AgBa2In [P2_1/m, No. 11]
functional: r2SCAN
average Bader volume per Ba atom: 35.1 Å^3
average Bader volume per Ag atom: 39.0 Å^3
average Bader volume per In atom: 47.0 Å^3

AlMg3Y3Zn2 [P-62m, No. 189]
functional: r2SCAN
stiffness matrix element C11: 86.4 GPa
stiffness matrix element C12: 30.7 GPa
stiffness matrix element C13: 53.6 GPa
stiffness matrix element C33: 78.5 GPa
stiffness matrix element C44: 54.3 GPa

GaLa2Ru2 [Cmce, No. 64]
functional: r2SCAN
La 5d partial density of states at the Fermi level per eV per La atom: 0.54
La 4f partial density of states at the Fermi level per eV per La atom: 0.046
Ru 4d partial density of states at the Fermi level per eV per Ru atom: 0.51
Ga 4s partial density of states at the Fermi level per eV per Ga atom: 0.027
Ga 4p partial density of states at the Fermi level per eV per Ga atom: 0.32

Ca2Rh3Si5 [C2/c, No. 15]
functional: r2SCAN
bulk elastic modulus: 135 GPa

Y3Ga3Cr2O12 [Ia-3d]
functional: r²SCAN+U
bulk elastic modulus: 177 GPa

As2CuO7Sc [C2, No. 5]
functional: r2SCAN
E(VB) − E(VB−1): 0.59 eV

Ca4CuPd [C2/c, No. 15]
functional: r2SCAN
4d orbital population per Pd atom (occupied states): 9.7
occupied Pd 4d band centre relative to EF: -3.06 eV
3d orbital population per Cu atom (occupied states): 9.9
occupied Cu 3d band centre relative to EF: -2.88 eV

Ca2Ge2Ir [C2/m, No. 12]
functional: r2SCAN
shortest Ir–Ge bond length: 2.47 Å
shortest Ca–Ge bond length: 2.96 Å

K2Na2ThO4 [C2/m]
functional: r2SCAN
2p orbital population per O atom (occupied states): 5.0
barycentre of the filled part of the O 2p band referenced to the valence band edge Ev: -1.11 eV

ZnCo3O7 [R-3]
functional: r²SCAN+U
rate of change of the band gap with pressure: -10.2 meV/GPa
calculated dE_g/d ln V: 1.07 eV
calculated change in the smallest direct energy gap per unit volumetric strain: 1.07 eV
logarithmic derivative of the magnetic moment with respect to volume: 0.46
bulk modulus: 105 GPa

AuMgScSn [Pmmm, No. 47]
functional: r2SCAN
formation enthalpy: -0.59 eV atom⁻¹

O12P3Ti2Zn [R-3c, No. 167]
functional: r²SCAN+U
calculated VBM–CBM gap: 0.26 eV